Simulation summary

α-cristobalite SiO₂ cut along the (101) plane and hydroxylated to 4.9 Q³ Si–OH groups per nm², etch step (*O)3SiBr + HCl(g) → (*O)2SiBrCl + *OH (HCl breaking the Si-O back bond), 1.63 nm² cell by rev-vdW-DF2//r2SCAN+rVV10 (remark: r2SCAN+rVV10 missed its lab check on barriers) -> activation barrier relative to the adsorbed reactants 1.72 eV
otherwise uncovered (112̄0) surface of InN, reaction NH2* → NH* + H* (decomposition of an adsorbed fragment; the group's H moves to a surface N atom that is three or more bonds from its site, and its N atom bonds to a surface In atom that is two bonds from its site) at two bonded surface atoms (In-NH2 and N-H), 1.40 nm² cell by rev-vdW-DF2//r2SCAN+rVV10 (remark: r2SCAN+rVV10 missed its lab check on barriers) -> ΔE‡ 0.96 eV, activation energy of the reverse reaction 0.23 eV